DFT results

Formula	Case	Method	Remark	Result
amorphous InGaZnO4 of low density (5.53 g/cm³)	O atom (bonded to 1 In, 2 Ga and 1 Zn; 3.46 Å from the defect) at interstitial H (charge -1; as H on metal; nearest metals In at 1.7 Å, Ga at 2.9 Å, In at 2.9 Å, Ga at 3.4 Å and Ga at 3.5 Å)	r2SCAN	such values missed their lab check; a learned potential made the glass; usually not the lowest form at this charge; includes a lasting rearrangement of the glass	¹⁷O quadrupolar coupling constant C_Q -2.25 MHz; EFG asymmetry parameter η 0.73
amorphous 4:2:3 indium-gallium-zinc oxide	O atom (bonded to 1 In, 1 Ga and 1 Zn at 1.80 to 2.12 Å), defect-free, quenched sample 6	r2SCAN with semicore states	such values missed their lab check; a learned potential made the glass	¹⁷O quadrupolar coupling constant C_Q 3.84 MHz
amorphous 1:2:1 indium-gallium-zinc oxide	O atom (bonded to 1 In, 1 Ga and 1 Zn; 3.64 Å from the defect) at an O vacancy holding one H (charge -1; as H on metal; the missing O was bonded to 1 In and 2 Ga; nearest metals In at 1.6 Å, Ga at 1.7 Å, Ga at 2.0 Å, Zn at 3.4 Å and In at 3.8 Å)	r2SCAN	such values missed their lab check; a learned potential made the glass; metals trap two of the electrons, and in HSE06 such forms are almost never as stable as charge +1	¹⁷O quadrupolar coupling constant C_Q -3.90 MHz; EFG asymmetry parameter η 0.75
amorphous 2:2:1 indium-gallium-zinc oxide	O atom (bonded to 2 In, 1 Ga and 1 Zn at 1.97 to 2.21 Å), defect-free, quenched sample 3	r2SCAN	such values missed their lab check; a learned potential made the glass	¹⁷O quadrupolar coupling constant C_Q 1.79 MHz; EFG asymmetry parameter η 0.57
amorphous 3:1:2 indium-gallium-zinc oxide	O atom (bonded to 2 In and 2 Zn at 1.93 to 2.14 Å), defect-free, quenched sample 5	r2SCAN	such values missed their lab check; a learned potential made the glass	¹⁷O quadrupolar coupling constant C_Q 2.17 MHz; EFG asymmetry parameter η 0.33
amorphous oxide of Ga and Zn in the atomic ratio 1:1	O atom (bonded to 2 Ga and 2 Zn at 1.92 to 2.04 Å), defect-free, quenched sample 2	r2SCAN with semicore states	such values missed their lab check; a learned potential made the glass	¹⁷O quadrupolar coupling constant C_Q 2.92 MHz
amorphous-phase Ga2O3	O atom (bonded to 3 Ga at 1.87 to 1.99 Å), defect-free, quenched sample 3	r2SCAN	such values missed their lab check; a learned potential made the glass	¹⁷O quadrupolar coupling constant C_Q 4.59 MHz; EFG asymmetry parameter η 0.34
amorphous In-Ga oxide (In:Ga = 2:1)	O atom (bonded to 1 In and 2 Ga; 2.93 Å from the defect) at an O vacancy holding one H (charge +1; as H on metal; the missing O was bonded to 1 In and 2 Ga; nearest metals Ga at 2.1 Å, Ga at 2.5 Å, In at 3.1 Å, Ga at 3.2 Å and Ga at 3.6 Å)	LAK on r2SCAN geometries	such values missed their lab check; a learned potential made the glass	¹⁷O quadrupolar coupling constant C_Q 6.51 MHz